DFT results

According to TM, the (001) surface of K2NbCl2Br4 (C2/m) (5.9 Å film) has a workfunction of 4.19 eV.
According to DFT (PBEsol), the (11-20) surface of IrCo4Ni2 (R3m) (3.8 Å film) has a workfunction of 4.64 eV.
At the r2SCAN+rVV10 level, tetragonal CaZn2AlSi (100) (I-4m2, #119) (t_film = 4.0 Å) shows a workfunction of 4.40 eV.
According to r2SCAN meta-GGA, hexagonal Sc3O (11-20) (P6322, #182) (t_film = 11.1 Å) has a workfunction of 2.98 eV.